DFT results

PBE0-D3(BJ)//ωB97X-D3(BJ) predicts that the gas-phase dissociative electron attachment e⁻ + YCl3(NMe3) → YCl3⁻ + NMe3 (remark: not checked against measurements) has a thermochemical threshold energy at 0 K of 0.18 eV.